First-principles data

intermetallic Ti₃VRh₄ (No. 139) / PET-OMat-S (machine-learned potential) / incompressibility 186 GPa
intermetallic MgZrPdAg (No. 216) / PBEsol / c44 46.23 GPa / Poisson's ratio (Hill) 0.368 / aggregate compressional wave velocity VP 4.618 km/s / shear sound speed (polycrystalline) 2.111 km/s / θD^el 271.7 K
intermetallic CaIrInSn (No. 36), under 2 GPa pressure / OFR2 / density of states within about 0.2 eV of the Fermi energy 0.441 states/eV per atom
Hf₃SiO₈ (No. 121) / HSE06 / calculated lowest direct bandgap 6.562 eV
hafnium copper gold germanide Hf₄CuAu₃Ge₈ (No. 121) / PET-OMat-S (machine-learned potential) (remark: without LO-TO splitting) / highest phonon wavenumber at q = 0 (without LO–TO splitting) 198 cm-1
Li₄Sr₄As₃P (No. 6) / HSE06 / calculated Eg 1.78 eV
intermetallic Hf₂CoMg (No. 216) / WC / magnetic moment 0.15 μB/atom
Mn2Ni3Zn (P-3m1) / PET-OMat-S (machine-learned potential) (remark: without LO-TO splitting) / highest phonon wavenumber at q = 0 (without LO–TO splitting) 253 cm-1
Na2CdSiSe4 (I-42m) / r2SCAN / average volume per atom 27.9 Å^3/atom
tetragonal LaOF (P4/nmm) / PET-OMat-S (machine-learned potential) (remark: without LO-TO splitting) / highest phonon wavenumber at q = 0 (without LO–TO splitting) 473 cm-1
strontium tin lead oxide Sr₈SnPbO₁₂ (No. 148), under uniaxial strain of +1% in the [11-20] direction / AM05 / calculated lowest direct bandgap 2.400 eV
lead bismuth oxide PbBi₂O₆ (No. 162) / LAK / average volume per atom 16.4 Å^3/atom
intermetallic Fe₃Mn (No. 10) / rev-vdW-DF2 / calculated Eg 0.00 eV
Y6FeAs2 (P-62m) / LDA / density of states within about 0.2 eV of the Fermi energy 1.096 states/eV per atom / Hill shear modulus 36.74 GPa / isotropic Young's modulus in the Voigt–Reuss–Hill (VRH) scheme 94.74 GPa / c11 119.0 GPa / c12 62.72 GPa / c13 50.87 GPa
MnAlSn (P4/nmm), spins parallel / PBEsol / a-axis length 4.059 Å / unit cell dimension c 6.135 Å / volumetric mass density 6.592 g/cm^3 / mean NN distance 2.619 Å
ordered As₂S₁.₅Te₁.₅, 2D slab / HSE06@PBE / calculated Eg 1.25 eV
BaLaBiZrO₆ (No. 146) / r2SCAN / calculated Eg 3.66 eV
magnesium molybdenum sulfide MgMo₅S₈ (No. 216) / PBEsol / lowest Γ-point phonon frequency excluding acoustic modes (imaginary reported as negative) 91.90 cm-1
intermetallic FeCo₃Pt₄Ni₆ (No. 6) / EAM (force field) / average volume per atom 12.0 Å^3/atom
Pb₄MnSe₂Te₃ (No. 107), biaxially strained by +2.4% in the (001) plane / PBEsol+DMFT (remark: not the ground state) / maximum long-time d-shell magnetic moment in the paramagnetic phase 4.860 μB / instantaneous d-shell moment (maximum over sites) 4.875 μB
Cu3Ga (Fm-3m), on the lattice of Co3Ga / OFR2 / density of states within about 0.2 eV of the Fermi energy 0.251 states/eV per atom / Fermi-surface average of vF 12.09 10⁵ m/s
intermetallic CoPt₂Cu₂ (No. 164), +2.4% strain along [0001], no Poisson relaxation / r2SCAN / calculated Eg 0.00 eV
intermetallic LaZnGa₃ (No. 119) / r2SCAN / density of states within about 0.2 eV of the Fermi energy 0.248 states/eV per atom
copper silver niobium oxide Cu₃AgNb₄O₁₂ (No. 1), under 5 GPa pressure / r2SCAN / electron band mass 0.99 m_0
intermetallic BaYCu₂Pb₂ (No. 164) / LDA / density of states within about 0.2 eV of the Fermi energy 0.450 states/eV per atom
zirconium tungsten tantalum silicide ZrW₂TaSi₄ (No. 12) / PET-OMat-S (machine-learned potential) / average volume per atom 15.9 Å^3/atom
Ta7Ge (Pm-3), on the lattice of V7Ge / PBEsol / density of states within about 0.2 eV of the Fermi energy 0.737 states/eV per atom / Hill shear modulus 182.7 GPa / isotropic Young's modulus in the Voigt–Reuss–Hill (VRH) scheme 494.1 GPa / c11 881.4 GPa / c12 394.9 GPa / c44 150.7 GPa
CdHg₅SSe₅ (No. 156) / PBEsol (remark: without LO-TO splitting) / highest phonon wavenumber at q = 0 (without LO–TO splitting) 251 cm-1
HfZr₃Co₄Ni₄In₄ (No. 215) / LDA / magnetic moment 0.16 μB/atom
intermetallic CoPd₅ (No. 155) / MEAM (force field) / average volume per atom 14.0 Å^3/atom
tungsten telluride W₅Te₈ (No. 12), under uniaxial strain of -1.5% in the [001] direction / PBEsol / density of states within about 0.4 eV of the Fermi energy 0.544 states/eV per atom / ΔE vs. the undeformed cell 2.144 meV/atom / applied uniaxial stress (σ > 0 for tension) -2.028 GPa
Ti5In4Si (P4/mmm) / HSE06 (remark: doubtful: it includes the strain energy of another functional's geometry) / formation energy -0.30 eV atom⁻¹